Computed values

We ran r2SCAN on HSE06 geometries on the Mn$_{\mathrm{Ga}}$-B$_{\mathrm{Ga}}$ complex in wurtzite gallium mononitride (P6$_{3}$mc, hexagonal) (charge +2, spin 1, about Cs symmetry, nucleus: Ga with 4 N at 1.93 to 2.02 Å, 3.2 Å from the atom with the most spin, mean of 2 alike) and found that its quadrupole coupling eQVzz/h of ⁶⁹Ga is 23.5 MHz and its net spin on the atom (in its Voronoi cell) is 0.007 electrons. We ran transition-state theory on r2SCAN+rVV10 on the ligand transfer F* + BCl3 → Cl* + BFCl2, which hands Cl to a top Hf atom (originally bonded to 6 F; already with 2 Cl in place of as many F) on HfF$_{4}$(100) surface (in-plane supercell area: 1.52 nm2) (remark: this method missed its lab check on barriers; other bonds change too) and found that its log10 of the rate of crossing the barrier in s⁻¹ (from the gas at 1 Torr, per free site, 150 °C) is -2.3, its log10 of the rate of crossing the barrier in s⁻¹ (from the gas at 1 Torr, per free site, 250 °C) is -1.6, its log10 of the rate of crossing the barrier in s⁻¹ (from the gas at 1 Torr, per free site, 350 °C) is -1.2, its log10 of the rate constant of crossing the barrier in s⁻¹ (from the adsorbed state, 150 °C) is 5.2, its log10 of the rate constant of crossing the barrier in s⁻¹ (from the adsorbed state, 250 °C) is 6.4 and its log10 of the rate constant of crossing the barrier in s⁻¹ (from the adsorbed state, 350 °C) is 7.2. When an O atom (bonded to 3 Ga; 3.10 Å from the defect) at interstitial H (charge -1; as a hydroxyl; nearest metals Ga at 2.5 Å, Ga at 2.5 Å, Ga at 2.8 Å, Ga at 2.9 Å and Ga at 3.1 Å) in amorphous Ga2O3 is calculated with HSE06 on r2SCAN geometries (remark: such values missed their lab check; a learned potential made the glass; metals trap two of the electrons), the quadrupole coupling C_Q of ¹⁷O is 6.06 MHz. We ran r2SCAN meta-GGA on the P$_{\mathrm{Si}}$-C$_{\mathrm{O}}$ complex in alpha-quartz silicon(IV) oxide (N↑ − N↓ equivalent to 2 μB at q = +1 and 1 μB at q = 0) and found that its mass-weighted displacement ΔQ between the charge states (+1/0) is 1.79 amu^½ Å and its largest displacement of an atom between the charge states (+1/0) is 0.22 Å. When Si on Hf's site next to Ti on Hf's site in HfO2 (Pca21) (charge -3, spin 3/2, about C1 symmetry, nucleus: Hf with 7 O at 2.09 to 2.19 Å, 3.91 Å from the atom with the most spin) is calculated with DD-PBE0 on HSE06 geometries (remark: a state with opposed spins is lower; the ground state is unsure; the electron may be partly the host's own), the net spin on the atom (in its Voronoi cell) is 0.009 electrons. We ran rev-vdW-DF2 on the dissociation of adsorbed SiH(CH$_{3}$)$_{3}$ into adsorbed Si(CH$_{3}$)$_{3}$ and H on Br-precovered Mo(110) (5.3 Br atoms per nm²) (periodic surface cell of 1.12 square nanometres) (remark: this method missed its lab check on clean surfaces' barriers; the layer rearranges into a higher form than its reference, and a lower one may exist) and found that its activation barrier from the adsorbed reactant is 0.16 eV. We ran r2SCAN+rVV10 on the ligand transfer F* + HfCl4 → Cl* + HfFCl3, which hands Cl to a top Zn atom (originally bonded to 4 F and 1 O) on fluorinated wurtzite ZnO(10-10), with 11.9 F per nm² (1.34 nm² cell) (remark: not checked against measurements; the surface is metastable, as it has a lower form) and found that its energy of the most strongly bound state found (relative to the separated reactants) is -2.67 eV and its reaction energy (from the most strongly bound state found to the separated products) is 1.93 eV. When the close-packed A-step edge (square microfacet) on the (111) face of cobalt metal (Fm-3m, cubic) (obtained from the unreconstructed stepped (557) surface with single-layer steps and 12.0 Å terraces) is calculated with RPBE on rescaled PBEsol geometries (remark: such dipoles came out smaller than the few measured ones), the step dipole moment per period (positive if it lowers the work function) is 0.200 D. We ran r2SCAN meta-GGA on Mg-doped SiGe (F-43m, 7.3×10²⁰ cm⁻³, 3.12% of Si sites substituted) (ordered alloy, neutral dopants in a periodic supercell, undoped r2SCAN lattice parameters, without SOC) (remark: not checked against measurements) and found that its energy of the conduction valley at L relative to the band edge (undoped host) is 0.421 eV and its change on doping in the energy of the conduction valley at L relative to the band edge is 0.016 eV. When Cr$_{\mathrm{Ti}}$ in anatase (titanium(IV) oxide) (charge +2, spin 1, about Cs symmetry, nucleus: O with 1 Cr at 1.62 Å and 2 Ti at 2.18 to 2.30 Å, 1.62 Å from the atom with the most spin) is calculated with HSE06 hybrid DFT (remark: a lower, rearranged state exists; the ground state is unsure), the principal ¹⁷O hyperfine value (smallest in size) is 0.02 MHz, the principal ¹⁷O hyperfine value (middle in size) is 5.37 MHz, the principal ¹⁷O hyperfine value (largest in size) is 17.2 MHz and the core-polarization part of the isotropic ¹⁷O hyperfine coupling is -11.6 MHz. We ran RPBE//rev-vdW-DF2 on the reaction Si2H6* → SiH3SiH2* + H* on Rh(111) precovered with 1.3 hfac per nm² (1.57 nm² cell, hfac: hexafluoroacetylacetonate) (remark: not checked against measurements; it may split as it lands) and found that its reaction energy (each species adsorbed separately) is -2.25 eV. When the V$_{\mathrm{N}}$-S$_{\mathrm{N}}$ complex in wurtzite aluminium nitride (P6$_{3}$mc, hexagonal) (charge -1, spin 1/2, about C1 symmetry, nucleus: Al with 3 N at 1.94 to 1.97 Å, with the most spin) is calculated with DD-PBE0 on HSE06 geometries, the quadrupole coupling eQVzz/h of ²⁷Al is -5.30 MHz and the net spin on the atom (in its Voronoi cell) is 0.191 electrons. We ran DD-RSH-CAM on Li$_{\mathrm{Si}}$ in GeSi$_{3}$ (P-4m2, tetragonal) (ordered alloy, 2g site coordinated by 2 Si and 2 Ge, mean distance 2.38 Å) (remark: a charge may not be stable; this method missed its lab check) and found that its transition level below conduction band (0/-1) is 0.29 eV and its transition level below conduction band (-1/-2) is 0.13 eV. We ran rev-vdW-DF2 on Si/Ti-terminated TiSi(210) with one outermost Si atom replaced by Ge (lattice parameters b < c < a) and found that its height of Ge above the clean surface's top atoms is 0.09 Å, its displacement of Ge from the lattice site is 0.10 Å, its distance from Ge to the nearest Si is 2.44 Å, its distance from Ge to the nearest Ti is 2.57 Å, its Bader charge of Ge is -1.07 e and its largest displacement of a host atom is 0.03 Å. When a •N≡Ga2Al dangling bond with an added F, near the interface of SiO$_{2}$ on polar-face Al$_{0.25}$Ga$_{0.75}$N (1.1 Å from the SiO$_{2}$/N-face Al$_{0.25}$Ga$_{0.75}$N(000-1) interface (interface 2), on the Al$_{0.25}$Ga$_{0.75}$N side) is calculated with HSE06 hybrid DFT (remark: one site in one model; the site was built around H, so may be tight; a lower structure may be missing; not checked against measurements), the binding energy (positive if bound) relative to a free F atom (charge 0 before and after) is 2.14 eV, the binding energy (positive if bound) relative to a free F atom (Fermi level at the VBM of Al0.25Ga0.75N) is 2.14 eV and the binding energy (positive if bound) relative to a free F atom (Fermi level at mid-gap of Al0.25Ga0.75N) is 2.03 eV. When the reaction O-H* + O-Al(OiPr)2* → (O)2Al(OiPr)* + iPrOH (later ligand exchange; following O-H* + Al(OiPr)3 → O-Al(OiPr)2* + iPrOH; the grafted Al is bonded to one O and two OH of the surface) on (0001) surface of α-Al$_{2}$O$_{3}$, hydroxylated with 15.3 bridging OH per nm² (computational cell spanning 1.37 nm^2) is calculated with r2SCAN+rVV10, the highest occupied level of the slab (before the step, relative to vacuum) is -5.58 eV, the lowest unoccupied level of the slab (before the step, relative to vacuum) is -0.78 eV and the change in the cell's outward dipole (at the transition state, from the surface before the step) is 0.25 e Å. When an O atom (of a hydroxyl; neighbours Ga at 1.87 Å (which has 4 O), Ga at 1.90 Å (4 O); H at 1.000 Å; 1.0 Å from the defect) at interstitial H (charge +1; as a hydroxyl; nearest metals Ga at 2.5 Å, Ga at 2.5 Å, Zn at 2.6 Å, In at 2.9 Å and In at 3.2 Å) in amorphous InGaZnO4 of low density (4.75 g/cm³) (1 eV broadening, energy scale calibrated to ZnO's measured peak) is calculated with LAK with a full core hole on r2SCAN geometries (remark: such values missed their lab check; a learned potential made the glass; the structure isn't a minimum in HSE06), the onset of the O K-edge absorption (where the cross-section reaches 0.25 Mb) is 534.16 eV, the centroid of the O K-edge absorption (over 528 to 548 eV) is 539.72 eV and the peak energy of the O K-edge absorption (the only peak) is 538.9 eV. We ran PBEsol on HSE06 geometries on Ge on La's site next to N on O's site in hexagonal La2O3 (P-3m1) (charge +3, spin 1/2, on the O site with 4 La at a mean 2.39 Å, about C1 symmetry, nucleus: La with 7 O at 2.30 to 2.82 Å, 3.64 Å from the atom with the most spin) and found that its net spin on the atom (in its Voronoi cell) is 0.006 electrons. When Al interstitial in a-HfAl$_{2}$O$_{5}$ (charge state +3, averaged over cells) is calculated with r2SCAN meta-GGA (remark: not checked against measurements; a learned potential made the glass; a saddle is unconfirmed; may be too low, as a lower state was found; a lower path may be missing; the glass settles at the lowest site, which raises the barrier), the barrier to migrate 10 Å from its lowest site is 3.88 eV. When Cr dissolved in titanium disilicide (Cmcm, orthorhombic) (chemical potentials bounded by the elemental phases or spontaneous vacancy formation, competing compounds not considered) is calculated with r2SCAN meta-GGA (remark: this method missed its lab check; this route is in doubt), the equilibrium activation energy of diffusion by Ti vacancies, from its most stable site (Ti-rich) is 9.12 eV and the equilibrium activation energy of diffusion by Ti vacancies, from its most stable site (Si-rich) is 6.05 eV. When the Ir(111)/bcc Ta(110) CSL heterointerface containing Si (area per solute 0.77 nm², surface cell ratio 6:5, relative rotation 19.5°, residual Ta strain 0.8% / -1.3%) is calculated with RPBE (remark: not checked against measurements; an idealized interface, with no sites tried inside the Ta), the segregation energy from a substitutional site in bulk Ir (negative if bound) (most stable site) is -0.27 eV. We ran PBEsol ΔSCF on r2SCAN+rVV10 geometries on a Si atom (bonded to 3 C and N) of intact adsorbed SiMe3(NMe2) on non-passivated (11-20) surface of 4H-SiC (adsorption density 0.93 nm⁻²) (remark: not checked against measurements; at best metastable, as a reacted form is lower) and found that its core-level Si 2p3/2 binding-energy shift (relative to Si bonded to N and 3 C in gaseous SiMe3(NMe2)) is 0.86 eV. We ran TASK on Si replacing C near the SiO$_{2}$/4H-SiC interfaces on both polar faces (model 3) (interface 1: SiO$_{2}$ on Si-face 4H-SiC(0001), depth in SiC: 6.4 Å, nearest neighbors of site: 4 Si) (remark: one site in one model; one charge is only metastable; the same calculation in HSE06 missed its lab check) and found that its transition level above valence band of 4H-SiC (+2/+1) is -0.39 eV. We ran PBEsol on r2SCAN geometries on an V atom occupying an Ti site in amorphous TiB$_{2}$ (mean across local environments, one per site) (remark: not checked against measurements; a learned potential made the glass; sites were chosen for an easy hop of the host's atom) and found that its binding energy to a neighbouring Ti vacancy (positive if they attract) is -0.06 eV, its barrier to hop into a neighbouring Ti vacancy is 2.10 eV and its activation energy of the vacancy hop relative to Ti's own (barrier difference less binding) is 0.42 eV.